Computed values

DFT (PBE) predicts that Ga3PAsSb in P3m1, No. 156 (remark: doubtful) has a G_VRH of 35.58 GPa, an E_VRH of 88.39 GPa, a second-order elastic constant C11 of 106.7 GPa, a second-order elastic constant C12 of 35.26 GPa, a second-order elastic constant C13 of 26.67 GPa and a second-order elastic constant C33 of 123.8 GPa. Experimentally, ZnTe (F-43m) has an electron affinity of 3.5 eV (approximate value). HSE06 hybrid DFT gives the (11-20) surface of wurtzite ZnTe in P63mc (6.5 Å film) a conduction band minimum below the vacuum level of 3.17 eV. DFT-LDA gives a neutral F vacancy (2-fold site) in TlAlF4 in I4/mcm, No. 140 (periodic cell with 24 atoms) (remark: doubtful: the moment doesn't fit the electron count, so bands are partly filled on this k-mesh) a total spin magnetic moment of the cell of 0.794 μ_B and a largest local spin magnetic moment μ_spin of 0.054 μ_B. DFT-LDA predicts that the (11-20) surface of CdZn2Te3 in P3m1 (8.7 Å film) has a conduction band minimum below the vacuum level of 3.73 eV.